DFT results

1. YNbGe [P4/nmm]: DFT-PBEsol product of resistivity and electron mean free path along the c direction 10.77 10⁻¹⁶ Ω m²
2. SnHg₄S₂Te₃ [Cm, No. 8]: DFT-PBEsol N(E) within ~0.2 eV of EF 0.193 states/eV per atom
3. Mn2W [C2/m]: PET-OMat-S (machine-learned potential) min. optical phonon freq. at Γ (imag. as negative) 121.6 cm^-1
4. AuNi₅Sn₂ [I4/mmm, No. 139]: hybrid DFT (HSE06) (remark: doubtful: it includes the strain energy of another functional's geometry) formation energy per atom -0.10 eV atom⁻¹
5. GeSiC [Imm2, No. 44], under uniaxial strain of -1.5% in the [100] direction: GFN1-xTB (tight binding) calculated VBM–CBM gap 0.00 eV
6. Cs₂PtF₄Cl₂ [I4/mmm, No. 139], under uniaxial strain of +1% in the [001] direction: DFT (r2SCAN) average transverse strain -0.120 %
7. 1T-ZrTe2 [P-3m1]: HSE06+D3(BJ) V/N 27.7 Å3/atom
8. zinc-blende HgSe, (110) plane strained biaxially by +2%, remaining dimensions unchanged: DFT-PBEsol min. optical phonon freq. at Γ (imag. as negative) 110.3 cm^-1
9. CsTl₂NbSe₄ [I4̄2m, No. 121]: rMGGAC hole conductivity effective mass (directional harmonic mean) 0.645 m0
10. Ce₂TeH₄ [R3̄m, No. 166]: DFT (LDA) magnetic moment 0.28 μB/atom
11. AuAgIn₃Sn [Pmm2, No. 25], at a pressure of 1.5 GPa: r²SCAN+SOC V/N 23.6 Å3/atom
12. NbTaV [Imma, No. 74]: SevenNet-l3i5 (machine-learned potential) V/N 17.3 Å3/atom
13. Al₄P₂AsSb [Amm2, No. 38], (001) in-plane biaxial strain of -0.75%: PBEsol on HSE06 bands+SOC one-third of the trace of the electron mobility tensor at 300 K 706.4 cm²/Vs, electron mobility (strain-plane average, 300 K) 572.0 cm²/Vs, electron drift mobility at 300 K, perpendicular to the strain plane 975.1 cm²/Vs, directionally averaged hole mobility at 300 K 337.2 cm²/Vs, average hole mobility in the strained plane at 300 K 411.2 cm²/Vs, hole mobility perpendicular to the strained plane at 300 K 189.3 cm²/Vs
14. CuGePS [R3m, No. 160]: WC formation energy per atom -0.24 eV atom⁻¹
15. AlPSe₃ [C2/m, No. 12]: r²SCAN+rVV10 calculated VBM–CBM gap 0.88 eV
16. Ca₂IrB [R3m, No. 160]: DFT (r2SCAN) N(E) within ~0.2 eV of EF 0.540 states/eV per atom, isotropically averaged Drude plasma energy 4.019 eV, ħω_p,ab 4.604 eV, Drude plasma energy ħω_p along the c axis 2.461 eV, mean ρ0 × λ over crystal directions 16.46 10⁻¹⁶ Ω m², ab-plane ρ × λ 12.95 10⁻¹⁶ Ω m²